DFT results

Compound, Space group, System, Theory, Result
Mg2SnS4, Pnma, electrons, r2SCAN with spin–orbit coupling, thermopower S with 1e+18 carriers/cm³ at 300 K -567 uV/K; thermopower S with 1e+19 carriers/cm³ at 300 K -371 uV/K; thermopower S with 1e+20 carriers/cm³ at 300 K -191 uV/K; thermopower S with 1e+21 carriers/cm³ at 300 K -47 uV/K
CuAlTeSe, #24, hole carriers, HSE06 with spin–orbit coupling, thermopower S with 1e+18 carriers/cm³ at 300 K 456 uV/K; thermopower S with 1e+19 carriers/cm³ at 300 K 272 uV/K; thermopower S with 1e+20 carriers/cm³ at 300 K 128 uV/K; thermopower S with 1e+21 carriers/cm³ at 300 K 60 uV/K
In(TeO3)Cl, P21/c, holes, HSE06 with spin–orbit coupling, thermopower S with 1e+18 carriers/cm³ at 300 K 687 uV/K; thermopower S with 1e+19 carriers/cm³ at 300 K 489 uV/K; thermopower S with 1e+20 carriers/cm³ at 300 K 293 uV/K; thermopower S with 1e+21 carriers/cm³ at 300 K 109 uV/K
ordered MgTe0.2Se0.8, #119, hole carriers, r2SCAN with spin–orbit coupling, thermopower S with 1e+18 carriers/cm³ at 300 K 640 uV/K; thermopower S with 1e+19 carriers/cm³ at 300 K 442 uV/K; thermopower S with 1e+20 carriers/cm³ at 300 K 247 uV/K; thermopower S with 1e+21 carriers/cm³ at 300 K 67 uV/K
AgMgGaF6, #163, electrons in the conduction band, HSE06 with spin–orbit coupling, thermopower S with 1e+18 carriers/cm³ at 300 K -412 uV/K; thermopower S with 1e+19 carriers/cm³ at 300 K -219 uV/K; thermopower S with 1e+20 carriers/cm³ at 300 K -70 uV/K
ordered Hf0.5Zr0.5O2, #2, hole carriers, r2SCAN with spin–orbit coupling, thermopower S with 1e+18 carriers/cm³ at 300 K 685 uV/K; thermopower S with 1e+19 carriers/cm³ at 300 K 487 uV/K; thermopower S with 1e+20 carriers/cm³ at 300 K 292 uV/K; thermopower S with 1e+21 carriers/cm³ at 300 K 107 uV/K
CuZn2AlS4, #121, electrons in the conduction band, HSE06 with spin–orbit coupling, thermopower S with 1e+18 carriers/cm³ at 300 K -302 uV/K; thermopower S with 1e+19 carriers/cm³ at 300 K -127 uV/K; thermopower S with 1e+20 carriers/cm³ at 300 K -33 uV/K
Rb3PtH5, #127, electrons in the conduction band, HSE06 with spin–orbit coupling, thermopower S with 1e+18 carriers/cm³ at 300 K -624 uV/K; thermopower S with 1e+19 carriers/cm³ at 300 K -426 uV/K; thermopower S with 1e+20 carriers/cm³ at 300 K -233 uV/K; thermopower S with 1e+21 carriers/cm³ at 300 K -71 uV/K